DFT results

| crystal | space group | theory | result |
|---|---|---|---|
| Gd2CI2 | P-3m1 | r2SCAN+rVV10 | average Bader charge of Gd 1.73 e; average Bader charge of C -2.15 e; average Bader charge of I -0.65 e |
| monoclinic C16H18Au2Cl2S2 | P2_1/c, No. 14 | r2SCAN+rVV10 | average Bader charge of Au 0.21 e; average Bader charge of C -0.05 e; average Bader charge of H 0.06 e; average Bader charge of S 0.14 e; average Bader charge of Cl -0.53 e |
| monoclinic AgTi(SO4)2 | C2/m, No. 12 | r2SCAN+U | average Bader charge of Ag 0.81 e; average Bader charge of Ti 2.18 e; average Bader charge of S 4.10 e; average Bader charge of O -1.40 e |
| CsNiS | C2/m | r2SCAN+rVV10 | average Bader charge of Cs 0.74 e; average Bader charge of Ni 0.25 e; average Bader charge of S -0.99 e |
| monoclinic Ag3O | P2_1/m, No. 11 | r2SCAN | average Bader charge of Ag 0.34 e; average Bader charge of O -1.02 e |
| Ni2Ru | C2/m | r2SCAN | average Bader charge of Ni 0.02 e; average Bader charge of Ru -0.04 e |
| tetragonal CaZr2Zn3 | P4/mmm, No. 123 | r2SCAN | average Bader charge of Ca 1.28 e; average Bader charge of Zr 1.11 e; average Bader charge of Zn -1.17 e |
| monoclinic Rb3Dy2HoO6 | C2/m, No. 12 | r2SCAN | average Bader charge of Rb 0.81 e; average Bader charge of Dy 2.12 e; average Bader charge of Ho 2.13 e; average Bader charge of O -1.46 e |
| triclinic HgFeF6 | P-1, No. 2 | r2SCAN+U | average Bader charge of Hg 1.42 e; average Bader charge of Fe 2.24 e; average Bader charge of F -0.61 e |
| Y2OS | P4/nmm | r2SCAN | average Bader charge of Y 1.70 e; average Bader charge of O -1.49 e; average Bader charge of S -1.92 e |
| orthorhombic YMgB4 | Pbam, No. 55 | r2SCAN | average Bader charge of Y 1.76 e; average Bader charge of Mg 1.62 e; average Bader charge of B -0.84 e |
| trigonal Ni3Cr10O18 | P-3, No. 147 | r2SCAN+U | average Bader charge of Ni 1.30 e; average Bader charge of Cr 1.86 e; average Bader charge of O -1.25 e |
| monoclinic Ag2SbCl8 | C2/m, No. 12 | r2SCAN+rVV10 | average Bader charge of Ag 0.72 e; average Bader charge of Sb 2.28 e; average Bader charge of Cl -0.46 e |
| monoclinic Er3AmS6 | P2_1/m, No. 11 | r2SCAN | average Bader charge of Er 1.98 e; average Bader charge of Am 1.78 e; average Bader charge of S -1.29 e |
| orthorhombic ordered Hf1.5Zr0.5Co | Fmm2, No. 42 | r2SCAN | average Bader charge of Hf 0.89 e; average Bader charge of Zr 1.02 e; average Bader charge of Co -1.84 e |
| Ruddlesden–Popper K2La2Ti3O10 | - | r2SCAN | average Bader charge of K 0.84 e; average Bader charge of La 2.18 e; average Bader charge of Ti 2.30 e; average Bader charge of O -1.29 e |
| monoclinic C7H3F3O2 | P2_1/c, No. 14 | r2SCAN+rVV10 | average Bader charge of C 0.51 e; average Bader charge of H 0.31 e; average Bader charge of O -1.24 e; average Bader charge of F -0.67 e |
| tetragonal TbFeSi | P4/nmm, No. 129 | r2SCAN | average Bader charge of Tb 1.38 e; average Bader charge of Fe -0.17 e; average Bader charge of Si -1.22 e |
| Ta2Mo | Cmcm | r2SCAN | average Bader charge of Ta 0.32 e; average Bader charge of Mo -0.63 e |
| Li4Ge3SiO10 | P1 | r2SCAN | average Bader charge of Li 0.90 e; average Bader charge of Ge 2.50 e; average Bader charge of Si 3.32 e; average Bader charge of O -1.44 e |
| orthorhombic YZnInSe3 | Pnma, No. 62 | r2SCAN+rVV10 | average Bader charge of Y 1.95 e; average Bader charge of Zn 0.69 e; average Bader charge of In 0.69 e; average Bader charge of Se -1.11 e |
| tetragonal TaMoO4 | I4_1md, No. 109 | r2SCAN+U | average Bader charge of Ta 2.93 e; average Bader charge of Mo 2.06 e; average Bader charge of O -1.25 e |
| cubic Y2AgIn | Fm-3m, No. 225 | r2SCAN | average Bader charge of Y 1.56 e; average Bader charge of Ag -1.35 e; average Bader charge of In -1.76 e |
| monoclinic Rb2La2USe6 | C2/m, No. 12 | r2SCAN+rVV10 | average Bader charge of Rb 0.81 e; average Bader charge of La 1.85 e; average Bader charge of U 2.01 e; average Bader charge of Se -1.22 e |
| blue gold (AuIn2) | - | r2SCAN | average Bader charge of Au -1.12 e; average Bader charge of In 0.56 e |
| trigonal Mg2PtAl6 | P-3m1, No. 164 | r2SCAN | average Bader charge of Mg 1.58 e; average Bader charge of Pt -4.39 e; average Bader charge of Al 0.21 e |
| orthorhombic MnPd2Cu5 | Pbam, No. 55 | r2SCAN | average Bader charge of Mn 0.83 e; average Bader charge of Pd -0.52 e; average Bader charge of Cu 0.04 e |
| orthorhombic C4H7InO5 | Cmcm, No. 63 | r2SCAN+rVV10 | average Bader charge of In 2.10 e; average Bader charge of H 0.14 e; average Bader charge of C 0.83 e; average Bader charge of O -1.27 e |
| tetragonal Ba2MgAg3Al4 | P-4m2, No. 115 | r2SCAN | average Bader charge of Ba 1.21 e; average Bader charge of Mg 1.34 e; average Bader charge of Ag -1.45 e; average Bader charge of Al 0.15 e |
| Ca2MgPd3As4 | P-4m2 | r2SCAN | average Bader charge of Ca 1.46 e; average Bader charge of Mg 1.61 e; average Bader charge of Pd -0.56 e; average Bader charge of As -0.71 e |
| HfMnRhPt | I-4m2 | r2SCAN | average Bader charge of Hf 1.82 e; average Bader charge of Mn 0.82 e; average Bader charge of Rh -1.05 e; average Bader charge of Pt -1.59 e |
| triclinic CH4BaN6O4 | P-1, No. 2 | r2SCAN+rVV10 | average Bader charge of Ba 1.70 e; average Bader charge of C 1.49 e; average Bader charge of O -0.94 e; average Bader charge of N -0.32 e; average Bader charge of H 0.62 e |